HSE06 hybrid DFT gives Au4Si (I-42m, tetragonal) (-1.5% uniaxial strain along [110]) a density of electronic states g(E) within roughly 0.2 eV on either side of the Fermi level of 0.090 states/eV per atom, a ΔE vs. the undeformed cell of 0.373 meV atom⁻¹ and a uniaxial stress (+ tensile, − compressive) of -0.532 GPa.

DFT (PBEsol) predicts that In2RhSc3 (P4/mmm, tetragonal) has a density of electronic states g(E) within roughly 0.2 eV on either side of the Fermi level of 0.649 states/eV per atom.

r2SCAN+D3(BJ)-ATM predicts that TaHf2Se4Te2 (P3m1, trigonal) (+0.5% uniaxial strain along [1-100]) has a density of electronic states g(E) within roughly 0.2 eV on either side of the Fermi level of 0.349 states/eV per atom, a ΔE vs. the undeformed cell of 0.203 meV atom⁻¹ and a uniaxial stress (+ tensile, − compressive) of 0.503 GPa.

WC gives ScHfZr2 (Cmmm) a density of electronic states g(E) within roughly 0.2 eV on either side of the Fermi level of 1.426 states/eV per atom and an average vF of 3.614 10⁵ m/s.

r2SCAN+SOC predicts that In2Ga2NSb3 (P3m1) has a density of electronic states g(E) within roughly 0.2 eV on either side of the Fermi level of 0.129 states/eV per atom.

r2SCAN+SOC gives Rh2Re (Cmcm, orthorhombic) (+1% biaxial strain in the (010) plane) a density of electronic states g(E) within roughly 0.2 eV on either side of the Fermi level of 0.630 states/eV per atom, a ΔE vs. the undeformed cell of 5.644 meV atom⁻¹ and an avg. in-plane stress (+ = tension) of 6.310 GPa.

SCAN+rVV10 predicts that CoMn (Pm-3m) has a density of electronic states g(E) within roughly 0.2 eV on either side of the Fermi level of 0.777 states/eV per atom, an average vF of 3.605 10⁵ m/s, a spin polarisation near the Fermi level of 76.16 % and a largest local spin magnetic moment μ_spin of 3.047 Bohr magnetons.

PBEsol+D3(BJ)+SOC predicts that InTeS (Cmcm, orthorhombic) has a density of electronic states g(E) within roughly 0.2 eV on either side of the Fermi level of 0.268 states/eV per atom.

DFT-LDA gives Mg2LaPt2 (I4/mmm) a density of electronic states g(E) within roughly 0.2 eV on either side of the Fermi level of 0.448 states/eV per atom.

optB86b-vdW gives Al2Hf4CN (P-3m1, trigonal) a density of electronic states g(E) within roughly 0.2 eV on either side of the Fermi level of 0.368 states/eV per atom.

DFT-LDA gives Sc2C (R-3m, rhombohedral) a density of electronic states g(E) within roughly 0.2 eV on either side of the Fermi level of 0.884 states/eV per atom and an average vF of 1.875 10⁵ m/s.

LAK predicts that Pd4Nb (I4/m, tetragonal) has a density of electronic states g(E) within roughly 0.2 eV on either side of the Fermi level of 0.667 states/eV per atom.

DFT-LDA gives PdNb6Ta (I4/mmm, tetragonal) a density of electronic states g(E) within roughly 0.2 eV on either side of the Fermi level of 0.814 states/eV per atom.

WC predicts that InNiAu (F-43m, cubic) (on the lattice of AuAgIn) has a density of electronic states g(E) within roughly 0.2 eV on either side of the Fermi level of 0.830 states/eV per atom, an average vF of 5.114 10⁵ m/s and a largest local spin magnetic moment μ_spin of 0.000 Bohr magnetons.

MS-B86bl gives ZrTi2C (C2/m, monoclinic) a density of electronic states g(E) within roughly 0.2 eV on either side of the Fermi level of 0.894 states/eV per atom.

DFT (PBEsol) predicts that Al3Ru2 (I4/mmm, tetragonal) has a density of electronic states g(E) within roughly 0.2 eV on either side of the Fermi level of 0.280 states/eV per atom, a direction-averaged ωp of 4.310 eV, an ab-plane unscreened plasma frequency of 4.844 eV, a c-axis Drude plasma frequency of 2.969 eV, a direction-averaged ρλ of 16.75 10⁻¹⁶ Ω m² and an ab-plane ρ × λ of 13.61 10⁻¹⁶ Ω m².